Simulation summary

DFT-r2SCAN gives HfCuGa intermetallic (#194) a calculated density of 10.80 g cm⁻³, an energy above the convex hull of competing phases of 44 meV per atom, an atomization energy per atom of 4.79 eV per atom and an electronic density of states at the Fermi level N(E_F) of 0.62 per eV per atom.
r2SCAN+rVV10 predicts that thallium niobium vanadium chloride (Tl2NbVCl6) (#164) has a calculated density of 5.17 g cm⁻³, an energy above the convex hull of competing phases of 88 meV per atom and an atomization energy per atom of 3.84 eV per atom.
r2SCAN+rVV10 gives Rb2Zn3GeSb4 (C222) a calculated density of 5.26 g cm⁻³, an energy above the convex hull of competing phases of 50 meV per atom, an atomization energy per atom of 2.46 eV per atom and an electronic density of states at the Fermi level N(E_F) of 0.32 per eV per atom.
DFT-r2SCAN gives cubic perovskite CsF3Pb a calculated density of 5.84 g cm⁻³, an energy above the convex hull of competing phases of 12 meV per atom and an atomization energy per atom of 3.92 eV per atom. Experimentally, it has a density of 6 g/cm³.